{"compound": "orthorhombic Sr(OH)2·H2O", "space_group": "Pmc2_1, No. 26", "method": "r2SCAN+rVV10", "E_form [eV per atom]": -1.68, "observed": "formation enthalpy -302.3 kcal/mol for Sr(OH)2(H2O), or -1.639 eV/atom (298 K)"}
{"compound": "orthorhombic Ca2Pb2CuFeO6", "space_group": "Pnc2, No. 30", "method": "r2SCAN+U", "E_form [eV per atom]": -1.93}